Calculated properties

rhombohedral antimony telluride [R-3m]; HSE06+D3; E_f: -0.13 eV/atom; vs expt.: formation enthalpy = -56.5 kJ/mol (rhombohedral, 298 K)
monoclinic Ti2Rb2Se5 [C2/m]; r²SCAN+rVV10; E_f: -1.31 eV/atom
tetragonal HgCu2SiSe4 [I-42m]; r²SCAN+rVV10; compression modulus: 70 GPa
orthorhombic SnCu2K2Te4 [Fmm2]; r²SCAN+rVV10; E_f: -0.56 eV/atom
wulfenite (lead molybdate) [I4_1/a]; HSE06; smallest HSE06 direct gap between the first and second conduction bands near the band edge (up to 5 eV): 0.48 eV
trigonal Al15Ga32AsO72 [P3]; r²SCAN; crystallographic density Dx: 5.72 g/cm^3; formation energy with respect to competing phases: 41 meV/atom; E_coh per atom: 5.35 eV/atom
Zr(HPO3)2 [P-3m1], wavelength: 589; HSE06 with independent particles; HSE06 absorption coefficient at 589 nm: 0 per μm; HSE06 high-frequency dielectric constant in the independent-particle approximation: 2.77; Abbe number νd calculated with HSE06 bands: 50.2
orthorhombic MoTa2Ti3B4 [Amm2]; r²SCAN; G: 178 GPa; Young's modulus E: 426 GPa
cubic RhNiHf4(100) surface [F-43m], non-spin-polarized; r²SCAN; surface energy per unit area: 2.15 J/m2
Cd4GeSe6 [Cc], (110) surface; r²SCAN+rVV10; surface energy per unit area: 0.48 J/m2
rhombohedral Pb2TeSe [R-3m]; the study of doping limits (r²SCAN+rVV10, against HSE06's band edges); n-type doping limit below the CBM: -0.09 eV; p-type doping limit relative to the valence band maximum: -0.27 eV
tetragonal ZnMgGeS4 [I-4]; HSE06; theoretical direct gap Eg^dir: 3.53 eV; theoretical E_gap with SO coupling: 3.50 eV